* cubic BeS(110) with a rhombohedral Sb(0001) overlayer: r2SCAN+rVV10 (remark: this method failed a lab check: work of separation) work of separation 0.199 J/m2
* Fm-3m TbTe(100) on Pbam PbZrO3(001): r2SCAN+rVV10 with HSE06 band edges (remark: this method failed a lab check: a barrier's change between two metals on one substrate; 4f levels left out) ΦBn 0.194 eV, ΦBp 3.34 eV
* PbO/GaSe heterobilayer: HSE06 with r2SCAN's spin-orbit shift computed energy gap of GaSe 2.98 eV, computed energy gap of PbO 3.56 eV
* tetragonal BiOF(001) with a cubic SnF₃(100) overlayer: r2SCAN+rVV10 work of separation 0.357 J/m2, minimum atom–atom distance between film and substrate 2.15 angstrom, dipole-induced potential shift at the interface 1.19 eV
* Fm-3m Ag(100) on P-31m CaSb2O6(10-12): r2SCAN+rVV10 minimum atom–atom distance between film and substrate 2.21 angstrom, dipole-induced potential shift at the interface -1.03 eV
* Pt(111) on Al2SiO5(101) (andalusite structure): r2SCAN+rVV10 (remark: this method failed a lab check: a work of adhesion's change between two substrates) work of separation 0.830 J/m2, work of adhesion Wad (at most 2γ_metal) 0.828 J/m2, Young's contact angle 127 deg
* cubic ScS(100) with a MoSi2-type TaNi₂(110) overlayer: r2SCAN+rVV10 work of separation 2.35 J/m2, minimum atom–atom distance between film and substrate 2.38 angstrom, contact potential 2.12 eV
* Sr₂MgNi₁₆ in R3m: DFT-r2SCAN rigidity modulus 71 GPa, Young modulus 180 GPa
* bcc Ta(110)/half-Heusler YPtSb(110) stack: r2SCAN+rVV10 with HSE06 band edges (remark: this method failed a lab check: a barrier's change between two metals on one substrate) ΦBn 0.555 eV, ΦBp 0.0875 eV
* HgGa4Sb4Te in R3m: DFT-HSE06 min[E_CB2(k) − E_CB1(k)] for k near the CBM (HSE06, up to 5 eV) 0.20 eV
* Cu₃Au(111) in contact with LiF(001): r2SCAN+rVV10 (remark: this method failed a lab check: a work of adhesion's change between two substrates) work of separation 0.370 J/m2, work of adhesion Wad (at most 2γ_metal) 0.375 J/m2, Young's contact angle 140 deg
* cubic LaMg₂(100) with a bcc V(100) overlayer: r2SCAN+rVV10 work of separation 2.37 J/m2, minimum atom–atom distance between film and substrate 2.60 angstrom, contact potential 1.06 eV
* orthorhombic ScAlO₃(100)/SiO₂(100) (P4₁2₁2) interface: r2SCAN+rVV10 with HSE06 band edges Ev(ScAlO₃) - Ev(SiO₂) 1.64 eV, Ec(ScAlO₃) - Ec(SiO₂) 0.621 eV
* cubic PoO₂(111) with a fcc Au(111) overlayer: r2SCAN+rVV10 minimum atom–atom distance between film and substrate 2.22 angstrom, dipole-induced potential shift at the interface 0.123 eV
* orthorhombic TiSi(001) with a tetragonal NbPd₃(101) overlayer: r2SCAN+rVV10 work of separation 4.07 J/m2, minimum atom–atom distance between film and substrate 2.27 angstrom, contact potential -0.215 eV
* quartz-type GaAsO₄: DFT-HSE06 computed smallest direct gap 5.49 eV, computed band gap in the presence of spin-orbit coupling 5.41 eV